1. Hf2Ni4ZnAl in P-3m1, substitutional tin on the aluminum site (Sn_{Al}), 1 in every 4 substituted: DFT-r2SCAN density of states within about 0.4 eV of the Fermi level 0.561 states/eV per atom
2. Mg2Ti4CN in P-3m1, P substituting for C, 1 in 4: DFT-PBEsol density of states within about 0.4 eV of the Fermi level 0.703 states/eV per atom
3. NbMo3Se8 in P-6m2, substitutional phosphorus on the selenium site (P_{Se}) (site 2 of 4), 1 in every 24 substituted: TPSS density of states within about 0.4 eV of the Fermi level 0.323 states/eV per atom
4. CaZnTeO5 in C2/c: BEEF-vdW hole mass (harmonic mean over directions) 2.091 m_e